DFT results

With DFT-PBEsol, we obtain for CaLa2InO (P4/mmm, No. 123) a D(E) averaged from about 0.4 eV below to about 0.4 eV above E_F of 0.573 states/eV per atom.

With DFT-PBEsol, we obtain for La2IrPd (P4/mmm, No. 123) a D(E) averaged from about 0.4 eV below to about 0.4 eV above E_F of 0.609 states/eV per atom.

Calculations on Y2AsSb (R-3m, No. 166) with DFT-r2SCAN yield a D(E) averaged from about 0.4 eV below to about 0.4 eV above E_F of 0.121 states/eV per atom.

With HSE12, we obtain for Co replacing Fe (CoFe) in CuFeSb (R-3m, No. 166) (1 in 8) a D(E) averaged from about 0.4 eV below to about 0.4 eV above E_F of 0.237 states/eV per atom, a spin polarization around the Fermi energy of 12.36 %, a total magnetization of the cell of 20.59 Bohr magnetons and a highest spin magnetic moment among all atomic sites of 2.998 Bohr magnetons.

With mBEEF, we obtain for B replacing O (BO) (site 2 of 2) in Ba2Ir3O9 (I23, No. 197) (1 in 18) a D(E) averaged from about 0.4 eV below to about 0.4 eV above E_F of 0.523 states/eV per atom.

Calculations on Ni9ZnSb2 (P4/mmm, No. 123) with DFT-r2SCAN yield a D(E) averaged from about 0.4 eV below to about 0.4 eV above E_F of 0.585 states/eV per atom, a spin polarization around the Fermi energy of -19.27 % and a highest spin magnetic moment among all atomic sites of 0.528 Bohr magnetons.

Calculations on a neutral Ge-on-Pd antisite (site 2 of 3) in Sr2Pd4Ge3Si (P-4m2) (30-atom cell) with TM yield a D(E) averaged from about 0.4 eV below to about 0.4 eV above E_F of 0.449 states/eV per atom.

Calculations on Ru2Rh3Co5 (P3m1, No. 156) with WC yield a D(E) averaged from about 0.4 eV below to about 0.4 eV above E_F of 1.214 states/eV per atom, a spin polarization around the Fermi energy of -11.68 % and a highest spin magnetic moment among all atomic sites of 1.740 Bohr magnetons.

Calculations on Zr2CoGe (Pmc2_1, No. 26) with DFT-r2SCAN yield a D(E) averaged from about 0.4 eV below to about 0.4 eV above E_F of 0.783 states/eV per atom.

Calculations on Mg replacing Al (MgAl) (next to 1 N) in Ga2Al3N3P2 (R3m, No. 160) (1 in 12) with r2SCAN+D3(BJ)-ATM yield a D(E) averaged from about 0.4 eV below to about 0.4 eV above E_F of 0.085 states/eV per atom.

Calculations on neutral interstitial H (H_i) in LaZnSi (I4_1md, No. 109) (30-atom cell) with HISS yield a D(E) averaged from about 0.4 eV below to about 0.4 eV above E_F of 0.415 states/eV per atom.

With vdW-DF3-opt2, we obtain for Au replacing Zn (AuZn) in CaZnIn5 (P4/mmm, No. 123) (1 in 4) a D(E) averaged from about 0.4 eV below to about 0.4 eV above E_F of 0.442 states/eV per atom.

Calculations on FePd7 (Fm-3m, No. 225) with DFT (LDA) yield a D(E) averaged from about 0.4 eV below to about 0.4 eV above E_F of 1.255 states/eV per atom, a spin polarization around the Fermi energy of -27.05 % and a highest spin magnetic moment among all atomic sites of 3.299 Bohr magnetons.

Calculations on a neutral Sn antisite on the Au site (SnAu) (10-fold site) in Au2Cu2Sn (I4mm, No. 107) (25-atom cell) with SOGGA yield a D(E) averaged from about 0.4 eV below to about 0.4 eV above E_F of 0.294 states/eV per atom.

With HISS+SOC, we obtain for YGaAl2 (P4/mmm) a D(E) averaged from about 0.4 eV below to about 0.4 eV above E_F of 0.282 states/eV per atom.

Calculations on BaPdGe (P213) with rev-vdW-DF2 yield a D(E) averaged from about 0.4 eV below to about 0.4 eV above E_F of 0.350 states/eV per atom.

With HSE06+D3(BJ), we obtain for P replacing S (PS) (site 3 of 4) in niobium disulfide (NbS2) (P-6m2, No. 187) (1 in 24) (remark: doubtful: the cell isn't fully relaxed) a D(E) averaged from about 0.4 eV below to about 0.4 eV above E_F of 0.555 states/eV per atom.

With DFT (LDA), we obtain for Al replacing As (AlAs) in CeNiAs (P-6m2, No. 187) (1 in 8) a D(E) averaged from about 0.4 eV below to about 0.4 eV above E_F of 2.721 states/eV per atom, a spin polarization around the Fermi energy of 10.54 %, a total magnetization of the cell of 1.111 Bohr magnetons and a highest spin magnetic moment among all atomic sites of 0.137 Bohr magnetons.

Calculations on Pt substituting for Ru in BaLaRu2Ge2 (P4mm) (1 in 8) with AM05 yield a D(E) averaged from about 0.4 eV below to about 0.4 eV above E_F of 0.653 states/eV per atom.

With DFT-r2SCAN, we obtain for Pd replacing Ir (PdIr) (12-fold site) in Hf3Ir5B2 (P4/mbm, No. 127) (5% Pd) a D(E) averaged from about 0.4 eV below to about 0.4 eV above E_F of 0.304 states/eV per atom.

Calculations on Se replacing Te (SeTe) (site 1 of 3) in a sheet of Ta2Te3 (1 in 18) with DFT-HSE06 yield a D(E) averaged from about 0.4 eV below to about 0.4 eV above E_F of 0.191 states/eV per atom.

With DFT-r2SCAN, we obtain for ε-Fe5Al8 a D(E) averaged from about 0.4 eV below to about 0.4 eV above E_F of 0.340 states/eV per atom, a spin polarization around the Fermi energy of -36.26 % and a highest spin magnetic moment among all atomic sites of 2.130 Bohr magnetons.

With HSE06+D3(BJ), we obtain for a neutral S antisite on the Se site (SSe) (site 1 of 3) in TaW3S5Se3 (Cm, No. 8) (24-atom cell) a D(E) averaged from about 0.4 eV below to about 0.4 eV above E_F of 0.182 states/eV per atom.

Calculations on Ru2CoAl3 (P4/nmm, No. 129) with DFT-HSE06 yield a D(E) averaged from about 0.4 eV below to about 0.4 eV above E_F of 0.359 states/eV per atom.